Simulation summary

## ordered Zn3Mo0.5W0.5N4 [Pm], biaxially strained by +0.5% in the (010) plane
r²SCAN results
hole eff. mass (directional harmonic avg.): 1.412 m_e
E(ε) − E(0): 0.483 meV per atom
direction-averaged in-plane stress σip (positive for tension): 1.257 GPa

## ordered PbS0.2Te0.8 [I4/mmm], biaxially strained by -1% in the (001) plane
GGA-PBEsol results
remark: doubtful: the gap is so narrow that the bands may be inverted
hole eff. mass (directional harmonic avg.): 0.108 m_e

## 10H-ZnS
GGA-PBEsol results
hole eff. mass (directional harmonic avg.): 0.388 m_e
experiment: ZnS (wurtzite, P63mc): hole mass 0.6 m_e

## ScNbO4 [Cmmm], under +2.4% shear between [100] and [001]
SCAN results
hole eff. mass (directional harmonic avg.): 2.030 m_e
E(ε) − E(0): 2.884 meV per atom
shear stress σs: 3.253 GPa

## GaB7N8 [Imm2], at 0.5 GPa
LDA results
hole eff. mass (directional harmonic avg.): 0.802 m_e

## alpha-quartz SiO2 [P3121], -0.5% biaxial strain in the (0001) plane
GGA-PBE results
remark: doubtful
hole eff. mass (directional harmonic avg.): 3.440 m_e

## HfWO5 [Pmn2_1]
r²SCAN results
remark: doubtful
hole eff. mass (directional harmonic avg.): 2.913 m_e

## CaPbTi2O6 [Pmm2]
LDA results
remark: doubtful
hole eff. mass (directional harmonic avg.): 1.390 m_e